{"formula": "HfTiW2Mo2", "sg": "Imm2", "case": "+1% biaxial strain in the (001) plane", "xc": "GGA-PBEsol", "volume [Å³/atom]": 17.3}